## amorphous gallium zinc oxide with an atomic Ga:Zn ratio of 1:2, O atom (bonded to 1 Ga and 2 Zn; 3.89 Å from the defect) at an O vacancy holding two H (charge +2; as one H on metal and a hydroxyl; the missing O was bonded to 1 Ga and 3 Zn; nearest metals Ga at 1.7 Å, Zn at 2.1 Å, Zn at 2.3 Å, Zn at 2.9 Å and Ga at 3.4 Å)
HSE06 on r2SCAN geometries results
remark: such values missed their lab check; a learned potential made the glass
¹⁷O NMR quadrupolar coupling parameter C_Q: 4.36 MHz

## amorphous phase of In-Ga-Zn-O with 2:3:1 cation stoichiometry, In atom (with a share of the trapped electrons; neighbours O at 2.19, 2.19, 2.32 and 2.42 Å; nearest metal Ga at 2.59 Å; 1.88 Å from the defect) at an O vacancy (charge 0; the missing O was bonded to 2 In, 1 Ga and 1 Zn; nearest metals In at 1.9 Å, Ga at 2.2 Å, Zn at 2.4 Å, In at 2.8 Å and Ga at 3.5 Å)
HSE06 on r2SCAN geometries results
remark: such values missed their lab check, which had only other elements; a learned potential made the glass; the sign means little, as η is near 1
C_Q (e²qQ/h) of ¹¹⁵In: -249 MHz
EFG asymmetry parameter η: 0.92

## Si2N2O, N recoil, sinoite-type, c < b < a setting, 3-coordinated by Si, 200-atom cell, T = 0 K, PKA direction ~3° from [100], 59° from the closest bond direction, passing 1.1 Å from the O atom 2.5 Å ahead
r2SCAN molecular dynamics results
maximum displacement of the primary knock-on atom after a recoil of 11.9 eV: 1.65 angstrom
maximum displacement of the primary knock-on atom after a recoil of 14.3 eV: 1.93 angstrom
maximum displacement of the primary knock-on atom after a recoil of 17.2 eV: 3.32 angstrom
maximum displacement of the primary knock-on atom after a recoil of 18.8 eV: 5.00 angstrom
maximum displacement of the primary knock-on atom after a recoil of 20.6 eV: 5.32 angstrom

## reaction Ta(HN(CH3)2)(N(CH3)2)2(NH)* → Ta(N(CH3)2)2(NH)* + HN(CH3)2* on N-terminated ε-TaN(10-11)
RPBE//rev-vdW-DF2 results
remark: this method puts whole depositions too far uphill
reaction energy with each species adsorbed separately: -1.27 eV